DFT results

PBEsol run on ordered LuGaSi0.5Ge1.5O7 (C2/m) finished: transverse sound velocity vt of the polycrystalline aggregate = 3.123 km/s, θD^el = 486.2 K
PBEsol run on ordered ZnSe0.5Te0.5 (Pmc21) finished: transverse sound velocity vt of the polycrystalline aggregate = 2.135 km/s, θD^el = 242.8 K
PET-OMAD-S (machine-learned potential) run on MgZnCd2Te4 (Pm) finished: transverse sound velocity vt of the polycrystalline aggregate = 1.656 km/s, θD^el = 173.6 K
MACE-MPA-0 (machine-learned potential) run on Mg2Sn3PbAs4 (Pm) finished: transverse sound velocity vt of the polycrystalline aggregate = 1.737 km/s, θD^el = 196.7 K
SevenNet-0 (machine-learned potential) run on Pd7PtIn4 (P-1) finished: transverse sound velocity vt of the polycrystalline aggregate = 1.495 km/s, θD^el = 195.7 K
PBEsol run on Li3Zr3PdPt2Ga3 (Imm2) finished: transverse sound velocity vt of the polycrystalline aggregate = 2.748 km/s, θD^el = 366.9 K
MACE-MPA-0 (machine-learned potential) run on Zr3Ru3Ir3AlIn2 (Imm2) finished: transverse sound velocity vt of the polycrystalline aggregate = 2.557 km/s, θD^el = 333.9 K
r²SCAN run on Ag2FeInO4 (C2/m) finished: transverse sound velocity vt of the polycrystalline aggregate = 2.196 km/s, θD^el = 309.7 K